Simulation summary

## TiVTe₄ (space group P2/m)
PBE+D3(BJ) results
average interlayer distance d: 6.340 angstrom

## InSbSe₃ (space group C2/m)
r2SCAN+D3(BJ) results
average interlayer distance d: 9.520 angstrom

## WMoSe₄ (space group C2/m)
PBE+D3(BJ) results
average interlayer distance d: 6.378 angstrom

## zirconium triselenide (space group P2₁/m)
PBE+D3(BJ) results
average interlayer distance d: 9.265 angstrom

## ZrSnS₂Se₂ (space group P2/m)
PBE+D3(BJ) results
average interlayer distance d: 5.893 angstrom

## TiSnS₄ (space group P2/m)
PBE+D3(BJ) results
average interlayer distance d: 5.582 angstrom

## Nb₄FeSe₈ (space group C2/m)
PBE+D3(BJ) results
average interlayer distance d: 12.14 angstrom

## NbWS₄ (space group Cm)
PBE+D3(BJ) results
average interlayer distance d: 5.884 angstrom

## PdNb₂S₆ (space group C2/m)
PBE+D3(BJ) results
average interlayer distance d: 5.677 angstrom

## HfTiS₆ (space group Pm)
PBE+D3(BJ) results
average interlayer distance d: 8.710 angstrom

## In₂GaSe₃ (space group Cm)
PBE+D3(BJ) results
average interlayer distance d: 8.194 angstrom

## In₅GaTe₃Se₃ (space group Cm)
r2SCAN+D3(BJ) results
average interlayer distance d: 8.681 angstrom